Mg adatom on a free-standing 1T-TiS2 monolayer containing a single top-layer S vacancy
functional: RPBE on r2SCAN+rVV10 geometries
remark: the same calculation in r2SCAN+rVV10 missed its lab check
energy at the top of the pass-through barrier, relative to the atom far from the sheet: 0.19 eV
energy change from an adatom on the pristine sheet to the transition state for crossing the sheet: 2.31 eV

1T-PtS2 monolayer, free-standing, with adjacent upper-face and lower-face S vacancies at minimum separation and one Co atom
functional: r2SCAN+rVV10
remark: this method missed its lab check; the saddle is unconfirmed; the empty opening is metastable
energy at the top of the pass-through barrier, relative to the atom far from the sheet: -3.44 eV
energy change on moving one Co atom from the bulk to the transition state for crossing the sheet: 1.45 eV
energy change from an adatom on the pristine sheet to the transition state for crossing the sheet: -1.04 eV

single Ti atom on free-standing ML h-BN with an N-rich 5-7 tilt grain boundary (N-N bonds, misorientation 21.8°)
functional: rev-vdW-DF2 on r2SCAN+rVV10 geometries
remark: the same calculation in r2SCAN+rVV10 missed its lab check; a lower path may be missing; the highest hop lies on one face, not in the crossing
energy at the top of the pass-through barrier, relative to the atom far from the sheet: -0.25 eV
energy change from an adatom on the pristine sheet to the transition state for crossing the sheet: 0.67 eV

one Sb atom on free-standing monolayer 1H-MoS2 with Re in place of one Mo
functional: r2SCAN+rVV10
remark: this method missed its lab check; may not be converged
energy at the top of the pass-through barrier, relative to the atom far from the sheet: 5.03 eV
energy change on moving one Sb atom from the bulk to the transition state for crossing the sheet: 7.82 eV
energy change from an adatom on the pristine sheet to the transition state for crossing the sheet: 5.30 eV

one Ru atom on free-standing pristine monolayer 1H-MoS2, at 6% biaxial tension
functional: HSE06+rVV10 on r2SCAN+rVV10 geometries
remark: the same calculation in r2SCAN+rVV10 missed its lab check; may not be converged
energy at the top of the pass-through barrier, relative to the atom far from the sheet: -2.91 eV

V/1H-TaS2 monolayer with one upper-face S monovacancy (one V atom, no substrate)
functional: rev-vdW-DF2
remark: the same calculation in r2SCAN+rVV10 missed its lab check
energy at the top of the pass-through barrier, relative to the atom far from the sheet: -2.64 eV
energy change on moving one V atom from the bulk to the transition state for crossing the sheet: 2.92 eV
energy change from an adatom on the pristine sheet to the transition state for crossing the sheet: 2.83 eV

Ag single atom on freestanding 1H-MoS2 (monolayer) with a 21.8° tilt grain boundary of 5-7 dislocation cores and S-S bonds
functional: HSE06+rVV10 on r2SCAN+rVV10 geometries
remark: the same calculation in r2SCAN+rVV10 missed its lab check; the path didn't fully converge
energy at the top of the pass-through barrier, relative to the atom far from the sheet: -0.46 eV
energy change from an adatom on the pristine sheet to the transition state for crossing the sheet: 0.27 eV

1T-ZrS2 monolayer, free-standing, with adjacent upper-face and lower-face S vacancies at minimum separation and one Ta atom
functional: r2SCAN+rVV10
remark: this method missed its lab check; includes a lasting relaxation of the sheet; the empty opening is metastable
energy at the top of the pass-through barrier, relative to the atom far from the sheet: -4.88 eV
energy change on moving one Ta atom from the bulk to the transition state for crossing the sheet: 3.43 eV
energy change from an adatom on the pristine sheet to the transition state for crossing the sheet: 0.91 eV

one Li atom on free-standing monolayer GaS with one S vacancy in the upper face
functional: RPBE on r2SCAN+rVV10 geometries
remark: the same calculation in r2SCAN+rVV10 missed its lab check
energy at the top of the pass-through barrier, relative to the atom far from the sheet: -0.33 eV
energy change from an adatom on the pristine sheet to the transition state for crossing the sheet: 0.61 eV

one Pd adatom on defective free-standing monolayer 1T-PtSe2 (one Pt vacancy)
functional: rev-vdW-DF2 on r2SCAN+rVV10 geometries
remark: the same calculation in r2SCAN+rVV10 missed its lab check; may not be converged; the highest hop lies on one face, not in the crossing
energy at the top of the pass-through barrier, relative to the atom far from the sheet: -2.31 eV
energy change from an adatom on the pristine sheet to the transition state for crossing the sheet: 0.12 eV

one Cu adatom on free-standing monolayer 1H-MoS2 carrying a columnar O double substitution of S
functional: rev-vdW-DF2 on r2SCAN+rVV10 geometries
remark: the same calculation in r2SCAN+rVV10 missed its lab check
energy at the top of the pass-through barrier, relative to the atom far from the sheet: 2.72 eV
energy change from an adatom on the pristine sheet to the transition state for crossing the sheet: 4.07 eV

1T-SnS2 monolayer, free-standing, with adjacent upper-face and lower-face S vacancies at minimum separation and one Ta atom
functional: RPBE on r2SCAN+rVV10 geometries
remark: the same calculation in r2SCAN+rVV10 missed its lab check
energy at the top of the pass-through barrier, relative to the atom far from the sheet: -6.21 eV
energy change from an adatom on the pristine sheet to the transition state for crossing the sheet: 0.37 eV

one Ni adatom on free-standing monolayer 1H-MoS2 carrying a columnar O double substitution of S
functional: rev-vdW-DF2 on r2SCAN+rVV10 geometries
remark: the same calculation in r2SCAN+rVV10 missed its lab check
energy at the top of the pass-through barrier, relative to the atom far from the sheet: 0.63 eV
energy change from an adatom on the pristine sheet to the transition state for crossing the sheet: 4.05 eV

single rhodium adatom on suspended monolayer PtS2 (1T polytype) without defects
functional: HSE06+rVV10 on r2SCAN+rVV10 geometries
remark: the same calculation in r2SCAN+rVV10 missed its lab check; may not be converged
energy at the top of the pass-through barrier, relative to the atom far from the sheet: 0.17 eV

one W atom on free-standing monolayer InSe with one Se vacancy in the upper face
functional: HSE06+rVV10 on r2SCAN+rVV10 geometries
remark: the same calculation in r2SCAN+rVV10 missed its lab check; may not be converged; the highest hop lies on one face, not in the crossing
energy at the top of the pass-through barrier, relative to the atom far from the sheet: -1.64 eV
energy change from an adatom on the pristine sheet to the transition state for crossing the sheet: -0.42 eV

Ir adatom on free-standing graphene with a H-passivated six-atom pore (one ring missing), one H on each of the 6 rim atoms
functional: RPBE on r2SCAN+rVV10 geometries
remark: the same calculation in r2SCAN+rVV10 missed its lab check
energy at the top of the pass-through barrier, relative to the atom far from the sheet: -1.13 eV
energy change from an adatom on the pristine sheet to the transition state for crossing the sheet: -0.48 eV

one In atom on free-standing monolayer 1T-HfSe2 with two Se vacancies, one in each face and as close as they can be
functional: r2SCAN+rVV10
remark: this method missed its lab check; may not be converged; the empty opening is metastable
energy at the top of the pass-through barrier, relative to the atom far from the sheet: -1.57 eV
energy change on moving one In atom from the bulk to the transition state for crossing the sheet: 1.07 eV
energy change from an adatom on the pristine sheet to the transition state for crossing the sheet: 0.60 eV

one In adatom on defective free-standing monolayer 1T-PtSe2 (one Pt vacancy)
functional: HSE06+rVV10 on r2SCAN+rVV10 geometries
remark: the same calculation in r2SCAN+rVV10 missed its lab check; may not be converged
energy at the top of the pass-through barrier, relative to the atom far from the sheet: -2.04 eV
energy change from an adatom on the pristine sheet to the transition state for crossing the sheet: -0.33 eV

one Mn atom on suspended single-layer 1H-MoSe2 with a vacancy cluster of one Mo plus its six nearest-neighbour Se atoms
functional: rev-vdW-DF2 on r2SCAN+rVV10 geometries
remark: the same calculation in r2SCAN+rVV10 missed its lab check; the empty opening is metastable
energy at the top of the pass-through barrier, relative to the atom far from the sheet: -4.31 eV
energy change from an adatom on the pristine sheet to the transition state for crossing the sheet: -3.70 eV

Ta (single atom) / free-standing pristine 1L 1H-MoTe2
functional: r2SCAN+rVV10
remark: this method missed its lab check; the top is a crossing of two electronic states
energy at the top of the pass-through barrier, relative to the atom far from the sheet: -2.03 eV
energy change on moving one Ta atom from the bulk to the transition state for crossing the sheet: 6.27 eV

one Li atom on free-standing monolayer 1H-WSe2 with two Se vacancies, one in each face and as close as they can be
functional: rev-vdW-DF2 on r2SCAN+rVV10 geometries
remark: the same calculation in r2SCAN+rVV10 missed its lab check; the path crosses beside the opening
energy at the top of the pass-through barrier, relative to the atom far from the sheet: 1.35 eV
energy change from an adatom on the pristine sheet to the transition state for crossing the sheet: 2.38 eV

In adatom on a free-standing 1T-ZrS2 monolayer containing a single top-layer S vacancy
functional: rev-vdW-DF2 on r2SCAN+rVV10 geometries
remark: the same calculation in r2SCAN+rVV10 missed its lab check; the saddle is unconfirmed
energy at the top of the pass-through barrier, relative to the atom far from the sheet: 1.01 eV
energy change from an adatom on the pristine sheet to the transition state for crossing the sheet: 3.49 eV

isolated O atom on suspended monolayer h-BN with one B monovacancy
functional: r2SCAN+rVV10
remark: r2SCAN+rVV10 missed the one such barrier measured; a lower path may be missing
ΔE from the free atom to the saddle point for through-sheet diffusion: -4.60 eV
energy relative to ½ O2 (at the transition state for passing through): -1.79 eV
energy relative to an adatom on the pristine sheet (at the transition state for passing through): -3.05 eV

one Ir adatom on defective free-standing monolayer 1T-PtSe2 (one Pt vacancy)
functional: rev-vdW-DF2 on r2SCAN+rVV10 geometries
remark: the same calculation in r2SCAN+rVV10 missed its lab check; the highest hop lies on one face, not in the crossing
energy at the top of the pass-through barrier, relative to the atom far from the sheet: -5.83 eV
energy change from an adatom on the pristine sheet to the transition state for crossing the sheet: -1.70 eV